We ran hybrid DFT (HSE06) on Na5LiTePo2 (Imm2) (remark: doubtful: it includes the strain energy of another functional's geometry) and found that its mixing energy relative to Na6TePo2 and Li6TePo2 in the Immm structure is 18.38 meV atom⁻¹.